Compound, System, Theory, Remark, Stable charge with the Fermi level at the VBM of amorphous Si3N4 [e], Stable charge with the Fermi level at the CBM of amorphous Si3N4 [e]
N dangling bond (back-bonded to two Si) near the SiO₂/Si₃N₄ interface, at a depth of 3.7 Å in amorphous Si₃N₄ from interface 2, r2SCAN, one site in one model; shallow levels aren't counted, 0.00, -1